DFT results

InGaYN3 (P3m1)
functional: MACE-MPA-0 (machine-learned potential)
ΔH_f: -0.43 eV atom⁻¹

CuNi6Co (P4/mmm)
functional: MACE-MPA-0 (machine-learned potential)
ΔH_f: 0.01 eV atom⁻¹